First-principles data

Within DFT (r2SCAN), PbGeS<sub>3</sub> [P2<sub>1</sub>/c] is found to have an energy of formation of -0.53 eV per atom.